DFT results

At the HSE level, trigonal Nb4Pb2SrBa2O15 [P3m1] shows an energy of formation of -2.70 eV per atom.
According to r2SCAN+D3(BJ), a 2D sheet of monoclinic SnTiSe4 [C2/m] (1 monolayer) (remark: doubtful: it includes the strain energy of another functional's geometry) has an energy of formation of -0.71 eV per atom.
According to HSE, Rh8CoNi [P2/m] (remark: doubtful) has an energy of formation of -0.07 eV per atom.
According to SOGGA, SrCa3Se4 [Imma] has an energy of formation of -1.98 eV per atom.
According to SCAN+rVV10, HgGeSe [P21/m] (remark: doubtful: it includes the strain energy of another functional's geometry) has an energy of formation of -0.10 eV per atom.
At the PET-OMat-S (machine-learned potential) level, cubic ordered AlTe0.75S0.25 [Pm-3m] shows an energy of formation of -0.21 eV per atom.
According to HSE, monoclinic Ti5HfN5 [C2/m] has an energy of formation of -1.72 eV per atom.
At the r2SCAN+SOC level, tetragonal BiSnIn [I4mm] (remark: doubtful: it includes the strain energy of another functional's geometry) shows an energy of formation of 0.16 eV per atom.
At the HSE level, Y3RhGa3Sn2 [P-62m] (remark: doubtful: it includes the strain energy of another functional's geometry) shows an energy of formation of -0.86 eV per atom.
At the GGA-PBEsol level, SrMg2V2O8 [R3m] shows an energy of formation of -2.56 eV per atom.
At the HSE level, tetragonal ordered Zr0.2Ti0.8 [I4/m] (remark: doubtful: it includes the strain energy of another functional's geometry) shows an energy of formation of 0.12 eV per atom.
At the LDA level, orthorhombic Ni2Sr3BaH8 [Amm2] (remark: doubtful: it includes the strain energy of another functional's geometry) shows an energy of formation of -0.48 eV per atom.
According to WC, hexagonal NiFe3Co4 [P-6m2] (remark: doubtful: it includes the strain energy of another functional's geometry) has an energy of formation of 0.06 eV per atom.
According to HSE, tetragonal HgBe2CdTe4 [I-42m] has an energy of formation of -0.40 eV per atom.
According to TPSS, tetragonal Bi2Sb4O8BrCl [I4/mmm] has an energy of formation of -1.29 eV per atom.
According to SevenNet-0 (machine-learned potential), HfCoSi [Pnma] has an energy of formation of -0.89 eV per atom.
At the vdW-DF3-opt2 level, monoclinic Pt5Te [C2/m] shows an energy of formation of 0.06 eV per atom.
According to r2SCAN+D3(BJ), Ti2TaSi4Ge2 [C2] has an energy of formation of -0.50 eV per atom.
According to r2SCAN+D3(BJ), triclinic BiI2Br [P1] has an energy of formation of -0.87 eV per atom.
According to MACE-MPA-0+D3(BJ) (machine-learned potential), triclinic Ga3In3P2Sb3As [P1] has an energy of formation of -0.14 eV per atom.
At the r2SCAN+D3(BJ)-ATM level, orthorhombic Al2InSc2N5 [Imm2] (remark: doubtful: it includes the strain energy of another functional's geometry) shows an energy of formation of -1.37 eV per atom.
According to SevenNet-l3i5 (machine-learned potential), orthorhombic ordered Co2Si0.5Ge0.5 [Pmn2_1] has an energy of formation of -0.33 eV per atom.
At the GGA-PBEsol level, ThNCl [P4/nmm] shows an energy of formation of -2.22 eV per atom.
At the BEEF-vdW level, Ba2In2O5 [P4/mmm] shows an energy of formation of -2.10 eV per atom.
At the vdW-DF3-opt1 level, orthorhombic InSc3Mg [Cmcm] (remark: doubtful: it includes the strain energy of another functional's geometry) shows an energy of formation of -0.25 eV per atom.
According to GGA-PBEsol, MnNiV2O7 [C2] (remark: not the ground state) has an energy of formation of -1.91 eV per atom.
At the GGA-PBEsol level, orthorhombic GdSeO3Cl [Pnma] shows an energy of formation of -2.07 eV per atom.
At the GGA-PBEsol level, monoclinic Sn2CuAu7Ag [Cm] shows an energy of formation of -0.05 eV per atom.
At the GGA-PBEsol level, rhombohedral GaIn3Ba2O8 [R-3m] shows an energy of formation of -1.98 eV per atom.
At the PBEsol+D3(BJ) level, LiBeN [P21/c] (remark: doubtful: it includes the strain energy of another functional's geometry) shows an energy of formation of -0.94 eV per atom.
According to HSE, tetragonal AlAg2Ti [P4/mmm] (remark: doubtful: it includes the strain energy of another functional's geometry) has an energy of formation of -0.03 eV per atom.
At the GGA-PBEsol level, ZrPtGe [Pnma] shows an energy of formation of -1.06 eV per atom.